Formula	System	Functional	Remark	Result
the reaction Al(N(CH3)2)Br* → Al(N(CH3)2)* + Br* on Al-terminated γ-TiAl(110)	-	harmonic transition-state theory on r2SCAN+rVV10//rev-vdW-DF2	the same calculation in rev-vdW-DF2 missed its lab check on barriers; the slab's lower magnetic state isn't used	log10 of the forward rate constant in s⁻¹ at 200 °C 3.6; log10 of the forward rate constant in s⁻¹ at 300 °C 5.2; log10 of the forward rate constant in s⁻¹ at 400 °C 6.3; log10 kb (s⁻¹ per site, unit coverages) at 300 °C 12.6
the reaction CCCCC* → CCCC* + C* on Ru(10-15)	-	harmonic transition-state theory on RPBE//rev-vdW-DF2	-	log10 of the forward rate constant in s⁻¹ at 200 °C 1.7; log10 of the forward rate constant in s⁻¹ at 300 °C 3.7; log10 of the forward rate constant in s⁻¹ at 400 °C 5.1; log10 kb (s⁻¹ per site, unit coverages) at 300 °C -1.9
reaction CoCp(CO)* → Co(Cp)* + CO* on Al/Co-terminated CoAl(110)	-	harmonic transition-state theory on optB88-vdW//rev-vdW-DF2	the same calculation in rev-vdW-DF2 missed its lab check on barriers	log10 of the forward rate constant in s⁻¹ at 200 °C 11.5; log10 of the forward rate constant in s⁻¹ at 300 °C 11.8; log10 of the forward rate constant in s⁻¹ at 400 °C 12.1; log10 kb (s⁻¹ per site, unit coverages) at 300 °C 7.3
hfac ligand transfer from SiH2OC(CF3)(CHC(CF3)(O))* to the Rh(211) surface to give SiH2*	hfac: hexafluoroacetylacetonate	harmonic transition-state theory on rev-vdW-DF2	this method missed its lab check on barriers; further bonds break past the saddle	log10 of the forward rate constant in s⁻¹ at 200 °C 11.5; log10 of the forward rate constant in s⁻¹ at 300 °C 11.7; log10 of the forward rate constant in s⁻¹ at 400 °C 11.8; log10 kb (s⁻¹ per site, unit coverages) at 300 °C 8.0
the reaction CNH2* → CNH* + H* on Sc/Si-terminated ScSi(010) (axes c < a < b)	-	harmonic transition-state theory on RPBE//rev-vdW-DF2	the program warned about an electronic state	log10 of the forward rate constant in s⁻¹ at 200 °C 6.3; log10 of the forward rate constant in s⁻¹ at 300 °C 7.6; log10 of the forward rate constant in s⁻¹ at 400 °C 8.5
elementary step HCN* → CH* + N* at the Ni/Si-terminated (111) surface of NiSi	-	harmonic transition-state theory on rev-vdW-DF2	this method missed its lab check on barriers	log10 of the forward rate constant in s⁻¹ at 200 °C -1.7; log10 of the forward rate constant in s⁻¹ at 300 °C 1.0; log10 of the forward rate constant in s⁻¹ at 400 °C 2.8; log10 kb (s⁻¹ per site, unit coverages) at 300 °C 0.4; log10 of the fraction of gas-phase collisions with the surface that lead to reaction at 300 °C 0.0
the reaction AlHI* → AlH* + I* on Al-terminated Al3Ti(110)	-	harmonic transition-state theory on optB88-vdW//rev-vdW-DF2	the same calculation in rev-vdW-DF2 missed its lab check on barriers	log10 of the forward rate constant in s⁻¹ at 200 °C 11.7; log10 of the forward rate constant in s⁻¹ at 300 °C 11.9; log10 of the forward rate constant in s⁻¹ at 400 °C 12.1; log10 kb (s⁻¹ per site, unit coverages) at 300 °C 12.5
reaction Mo((CH3)3CN)2(N(CH3)2)2* → Mo(CH3C(CH2)(CH3)N)((CH3)3CN)(N(CH3)2)2* + H* on Mo(110) precovered with 9.1 O per nm²	simulation cell of 1.75 nm² in the surface plane	harmonic transition-state theory on optB88-vdW//rev-vdW-DF2	the same calculation in rev-vdW-DF2 missed its lab check on clean surfaces' barriers; the layer rearranges into a higher form than its reference, and a lower one may exist; may be too fast, as any rise to the separated fragments isn't counted	log10 of the forward rate constant in s⁻¹ at 200 °C -0.2; log10 of the forward rate constant in s⁻¹ at 300 °C 2.1; log10 of the forward rate constant in s⁻¹ at 400 °C 3.7
surface step CH3N(CH2)CH2O* + O* → CH3N(CH2)CHO* + OH* on the (111) face of copper	-	harmonic transition-state theory on RPBE//rev-vdW-DF2	-	200 °C forward rate constant per site at unit coverages, log10(k/s⁻¹) 10.4; 300 °C forward rate constant per site at unit coverages, log10(k/s⁻¹) 10.9; 400 °C forward rate constant per site at unit coverages, log10(k/s⁻¹) 11.3; log10 kb (s⁻¹ per site, unit coverages) at 300 °C 1.4
bimolecular surface reaction of Al(CH3)2 and WCl5 adsorbates to Al(CH3)2Cl and WCl4 adsorbates on the (110) face of tungsten	-	harmonic transition-state theory on rev-vdW-DF2	this method missed its lab check on barriers; close to its periodic image, so may depend on the cell's size; only an estimate, as no saddle converged; further bonds break past the saddle	200 °C forward rate constant per site at unit coverages, log10(k/s⁻¹) 10.7; 300 °C forward rate constant per site at unit coverages, log10(k/s⁻¹) 11.0; 400 °C forward rate constant per site at unit coverages, log10(k/s⁻¹) 11.1; log10 kb (s⁻¹ per site, unit coverages) at 300 °C 6.7
dissociation of adsorbed Al(CH3CH(CH2)CH3)3Cl into adsorbed Al(CH3CH(CH2)CH3)3 and Cl on Al-terminated RuAl(100)	-	harmonic transition-state theory on r2SCAN+rVV10//rev-vdW-DF2	the same calculation in rev-vdW-DF2 missed its lab check on barriers	log10 of the forward rate constant in s⁻¹ at 200 °C 2.9; log10 of the forward rate constant in s⁻¹ at 300 °C 4.8; log10 of the forward rate constant in s⁻¹ at 400 °C 6.0; log10 kb (s⁻¹ per site, unit coverages) at 300 °C 5.4
CNH2* dissociation to CNH* + H* over the Ru/Si-terminated CsCl-type RuSi(110) slab	-	harmonic transition-state theory on r2SCAN+rVV10//rev-vdW-DF2	the same calculation in rev-vdW-DF2 missed its lab check on barriers	log10 of the forward rate constant in s⁻¹ at 200 °C 0.4; log10 of the forward rate constant in s⁻¹ at 300 °C 2.7; log10 of the forward rate constant in s⁻¹ at 400 °C 4.3; log10 kb (s⁻¹ per site, unit coverages) at 300 °C 1.4
reaction Co(iPr-amd)2* → Co(CH3CH(CH3)NC(CH3)NC(CH3)CH3)(iPr-amd)* + H* on Co/Si-terminated CoSi(100)	iPr-amd: N,N'-diisopropylacetamidinate	harmonic transition-state theory on RPBE//rev-vdW-DF2	close to its periodic image, so may depend on the cell's size; may be bound too weakly, as this method favours another spin	log10 of the forward rate constant in s⁻¹ at 200 °C 5.4; log10 of the forward rate constant in s⁻¹ at 300 °C 6.7; log10 of the forward rate constant in s⁻¹ at 400 °C 7.6
[Al(CH3CH(CH2)CH3)2(acac)](ad) → [Al(CH3CH(CH2)CH3)(acac)](ad) + CH3CH(CH2)CH3(ad) on RhAl(110) (Al/Rh termination)	acac: acetylacetonate	harmonic transition-state theory on r2SCAN+rVV10//rev-vdW-DF2	the same calculation in rev-vdW-DF2 missed its lab check on barriers; only an estimate, as no saddle converged	log10 of the forward rate constant in s⁻¹ at 200 °C 8.8; log10 of the forward rate constant in s⁻¹ at 300 °C 9.4; log10 of the forward rate constant in s⁻¹ at 400 °C 9.8; log10 kb (s⁻¹ per site, unit coverages) at 300 °C 4.4; log10 of the fraction of gas-phase collisions with the surface that lead to reaction at 300 °C 0.0
elementary step Hf(NH2)Br* → Hf(NH)Br* + H* at the Hf/N-terminated (100) surface of HfN	-	harmonic transition-state theory on r2SCAN+rVV10//rev-vdW-DF2	the same calculation in rev-vdW-DF2 missed its lab check on barriers; the program warned about an electronic state; the barrier may be too low, as DFT didn't follow the whole path	log10 of the forward rate constant in s⁻¹ at 200 °C 5.7; log10 of the forward rate constant in s⁻¹ at 300 °C 7.0; log10 of the forward rate constant in s⁻¹ at 400 °C 7.9; log10 kb (s⁻¹ per site, unit coverages) at 300 °C 0.7
the reaction CCN* → CN* + C* on Si-terminated NbSi2(10-12)	-	harmonic transition-state theory on r2SCAN+rVV10//rev-vdW-DF2	the same calculation in rev-vdW-DF2 missed its lab check on barriers; the surface itself rearranges	log10 of the forward rate constant in s⁻¹ at 200 °C -3.4; log10 of the forward rate constant in s⁻¹ at 300 °C -0.4; log10 of the forward rate constant in s⁻¹ at 400 °C 1.7; log10 kb (s⁻¹ per site, unit coverages) at 300 °C 5.4
protonation of adsorbed acac by NH3* to form Hacac* and NH2* on Ir(211)	Hacac: acetylacetone (enol), acac: acetylacetonate	harmonic transition-state theory on r2SCAN+rVV10//rev-vdW-DF2	the same calculation in rev-vdW-DF2 missed its lab check on barriers; the barrier may be too low, as DFT didn't follow the whole path	200 °C forward rate constant per site at unit coverages, log10(k/s⁻¹) 1.5; 300 °C forward rate constant per site at unit coverages, log10(k/s⁻¹) 3.4; 400 °C forward rate constant per site at unit coverages, log10(k/s⁻¹) 4.8; log10 kb (s⁻¹ per site, unit coverages) at 300 °C 4.2
CHNH(a) → CH(a) + NH(a) at the Al-terminated Al3Ta(110) surface	-	harmonic transition-state theory on rev-vdW-DF2	this method missed its lab check on barriers	log10 of the forward rate constant in s⁻¹ at 200 °C 5.1; log10 of the forward rate constant in s⁻¹ at 300 °C 6.5; log10 of the forward rate constant in s⁻¹ at 400 °C 7.4; log10 kb (s⁻¹ per site, unit coverages) at 300 °C -1.8
reaction of adsorbed SiH4 with adsorbed I to form adsorbed SiH3 and adsorbed HI on the Si-terminated (110) facet of Mo3Si	-	harmonic transition-state theory on optB88-vdW//rev-vdW-DF2	the same calculation in rev-vdW-DF2 missed its lab check on barriers	200 °C forward rate constant per site at unit coverages, log10(k/s⁻¹) -2.5; 300 °C forward rate constant per site at unit coverages, log10(k/s⁻¹) 0.4; 400 °C forward rate constant per site at unit coverages, log10(k/s⁻¹) 2.5; log10 kb (s⁻¹ per site, unit coverages) at 300 °C 9.6
the reaction Al(C2H5)2(Cp)* → Al(C2H5)2* + (Cp)* on Al-terminated θ-CuAl2(001)	-	harmonic transition-state theory on r2SCAN+rVV10//rev-vdW-DF2	the same calculation in rev-vdW-DF2 missed its lab check on barriers	log10 of the forward rate constant in s⁻¹ at 200 °C 10.1; log10 of the forward rate constant in s⁻¹ at 300 °C 10.7; log10 of the forward rate constant in s⁻¹ at 400 °C 11.1; log10 kb (s⁻¹ per site, unit coverages) at 300 °C 6.7; log10 of the fraction of gas-phase collisions with the surface that lead to reaction at 300 °C 0.0
reaction TiCl* + H* → Ti* + HCl* on Si-terminated TiSi(210) (axes b < c < a)	-	harmonic transition-state theory on r2SCAN+rVV10//rev-vdW-DF2	the same calculation in rev-vdW-DF2 missed its lab check on barriers; no saddle was found on the path	200 °C forward rate constant per site at unit coverages, log10(k/s⁻¹) -13.1; 300 °C forward rate constant per site at unit coverages, log10(k/s⁻¹) -8.1; 400 °C forward rate constant per site at unit coverages, log10(k/s⁻¹) -4.6; log10 kb (s⁻¹ per site, unit coverages) at 300 °C 12.1
the reaction SiFI3* → SiI3* + F* on Si-terminated IrSi(011) (axes b < a < c)	-	harmonic transition-state theory on rev-vdW-DF2	this method missed its lab check on barriers; the path may rise further; only an estimate, as no saddle converged	log10 of the forward rate constant in s⁻¹ at 200 °C 11.7; log10 of the forward rate constant in s⁻¹ at 300 °C 11.9; log10 of the forward rate constant in s⁻¹ at 400 °C 12.1; log10 kb (s⁻¹ per site, unit coverages) at 300 °C -3.6; log10 of the fraction of gas-phase collisions with the surface that lead to reaction at 300 °C 0.0
Si3H8* + Br* -> SiH3SiH2SiH2* + HBr* step on the Si-terminated tetragonal MoSi2(112) slab	-	harmonic transition-state theory on optB88-vdW//rev-vdW-DF2	the same calculation in rev-vdW-DF2 missed its lab check on barriers	200 °C forward rate constant per site at unit coverages, log10(k/s⁻¹) -1.4; 300 °C forward rate constant per site at unit coverages, log10(k/s⁻¹) 0.9; 400 °C forward rate constant per site at unit coverages, log10(k/s⁻¹) 2.6; log10 kb (s⁻¹ per site, unit coverages) at 300 °C 6.7
splitting of surface-bound BO into adsorbed boron and oxygen atoms on Si-terminated NiSi2(111)	-	harmonic transition-state theory on rev-vdW-DF2	this method missed its lab check on barriers	log10 of the forward rate constant in s⁻¹ at 200 °C -10.5; log10 of the forward rate constant in s⁻¹ at 300 °C -6.4; log10 of the forward rate constant in s⁻¹ at 400 °C -3.5; log10 kb (s⁻¹ per site, unit coverages) at 300 °C 8.7
CH3CH(CH2)NCHCNC* ⟶ CH3C(CH2)NCHCNC* + H* at the Ni-terminated (100) facet of δ-phase Ni2Si (lattice constants b < a < c)	-	harmonic transition-state theory on rev-vdW-DF2	this method missed its lab check on barriers	log10 of the forward rate constant in s⁻¹ at 200 °C 6.6; log10 of the forward rate constant in s⁻¹ at 300 °C 7.7; log10 of the forward rate constant in s⁻¹ at 400 °C 8.5; log10 kb (s⁻¹ per site, unit coverages) at 300 °C 4.9